With RPBE on rescaled r2SCAN geometries, we obtain for P$_{\mathrm{i}}$ in Al$_{3}$Ru$_{2}$ in I4/mmm (P incorporated from PH$_{3}$ with loss of H$_{2}$, at its preferred site coordinated to 2 Al and 4 Ru) (remark: not checked against measurements) an energy of solution ΔE$_{sol}$ (ZPE not included) of 2.42 eV and an impurity solution energy after r2SCAN zero-point correction of 2.27 eV. With RPBE on r2SCAN geometries, we obtain for Ge$_{\mathrm{i}}$ in Mo$_{2}$N in I4$_{1}$/amd (remark: not checked against measurements; the host's order may not be its lowest; the perfect host can distort, which makes this less sure; a lower, disordered structure isn't counted) a heat of solution of Ge from bulk germanium of 3.76 eV. Calculations on I$_{\mathrm{i}}$ in RhSi in Pnma (minimum-energy configuration, I uptake from I2 gas) with RPBE on rescaled r2SCAN geometries (remark: not checked against measurements; the lowest interstitial has a host atom off its site, which may take a high barrier to reach; the small cell strains the interstitial, raising its energy) yield an energy of solution ΔE$_{sol}$ (ZPE not included) of 6.03 eV and an impurity solution energy after r2SCAN zero-point correction of 6.05 eV. Calculations on one Kr atom in GeS$_{2}$ (amorphous) (min.-energy site, 1 cell, d(center–nearest atom) = 3.81 Å in pristine glass, min. contact d(Kr···S) = 3.82 Å) with rev-vdW-DF2 on r2SCAN+rVV10 geometries (remark: not checked against measurements; a learned potential made the glass) yield a solution energy (relative to the free gas, negative if bound) of -0.32 eV. With r²SCAN, we obtain for Ge$_{\mathrm{N}}$ in NV$_{2}$ in P-31m (most stable of the symmetry-inequivalent sites) (remark: not checked against measurements) a Ge impurity formation energy, referenced to bulk Ge and N$_{2}$ of 6.37 eV. Calculations on an extra Pd atom in amorphous TiB2 (relaxed from the largest voids, mean over sites) with r²SCAN (remark: not checked against measurements; a learned potential made the glass; the glass settled further at some sites; an estimate, as the glass settled further at some sites) yield a heat of solution relative to bulk Pd of -0.25 eV. Calculations on interstitial La in amorphous W$_{36}$Si$_{14}$N$_{50}$ (relaxed from the largest voids, site-averaged) with PBEsol on r2SCAN geometries (remark: not checked against measurements; a learned potential made the glass; the glass settled further at some sites) yield a heat of solution relative to bulk La of -2.88 eV. Calculations on an extra Rh atom in organosilicate glass (SiCOH) with one methyl group to three Si (charge 0, mean over cells' lowest sites) with r²SCAN (remark: not checked against measurements; the glass is a bond-switching model) yield a heat of solution relative to bulk Rh of 3.17 eV and a solution energy relative to an isolated Rh atom of -2.24 eV. Calculations on one He atom in amorphous SiOₓ with x = 1.5 (modelled as Si44O66) (at one cell's lowest site, centred 2.85 Å from the nearest atom of the undisturbed glass, closest contact He to O 2.87 Å) with r2SCAN on r2SCAN+rVV10 geometries (remark: not checked against measurements; the glass is a bond-switching model) yield a solution energy (relative to the free gas, negative if bound) of 0.00 eV. Calculations on interstitial Rh in amorphous Ta$_{3}$N$_{5}$ (q = +1, midgap Fermi level, mean over the most stable site in each supercell) with HSE06 on r2SCAN geometries (remark: not checked against measurements; a learned potential made the glass) yield a solution energy relative to an isolated Rh atom of -5.06 eV. With r²SCAN, we obtain for Os$_{\mathrm{Ti}}$ in B$_{2}$Ti in P6/mmm (remark: not checked against measurements; may not be converged with the cell's size) a solution energy of Os relative to bulk Os and bulk Ti of 4.65 eV. With PBEsol on r2SCAN geometries, we obtain for an extra Pt atom in amorphous TaC (relaxed from the largest voids, mean over sites) (remark: not checked against measurements; a learned potential made the glass; the glass settled further at some sites) a heat of solution relative to bulk Pt of -0.90 eV.